[HSEsol] baddeleyite-type TaNO(100) slab, t_film = 14.7 Å: IP = 7.65 eV
[r²SCAN+rVV10+SOC] Sn2GeSi (I-42d), (110) surface, 8.6 Å film, hydrogen-capped: IP = 4.62 eV
[sX-LDA] Pb3S2Br2(110) slab (#12), t_film = 8.0 Å: IP = 6.10 eV
[HSE] SrSnS2(010) slab (#11), t_film = 10.4 Å: IP = 4.05 eV
[r²SCAN] KGaH2(001) slab (#63), t_film = 13.5 Å: IP = 2.84 eV
[GGA-PBEsol] Sc3GaN4 (C2/m), (010) surface, 6.2 Å film: IP = 3.93 eV
[HISS] Hf2TiSiC4(11-20) slab (#156), t_film = 6.8 Å: IP = 4.02 eV
[HISS+SOC] BeGeN2, slab model of the (110) surface, approximately 7 Å thick, indexed in the ordered unit cell, with Cd on the outermost Be sites: IP = 5.03 eV
[r²SCAN] Pb4SnS5(110) slab (#87), t_film = 19.7 Å: IP = 4.10 eV
[GGA-PBEsol] LiFeSi2O6 (C2/c), (110) surface, 12.6 Å film (remark: not the ground state): IP = 6.40 eV
[PBEsol+U] high-pressure UO3(100) slab, t_film = 13.0 Å: IP = 6.85 eV
[PBEsol+D3(BJ)] Sn2S3, neutral tin vacancy defect (6-fold site) in a sheet, supercell size: 30 atoms (remark: doubtful): IP = 5.64 eV
[HSE] CsRbTlBi(010) slab (#44), t_film = 9.4 Å: IP = 2.34 eV
[HSE12s] Li3LaAs2 (P-3m1), (10-10) surface, 18.7 Å film: IP = 4.28 eV
[LDA] MgPbS2(11-20) slab (#166), t_film = 3.9 Å: IP = 5.54 eV
[WC] HfS2, two-dimensional crystal: IP = 6.34 eV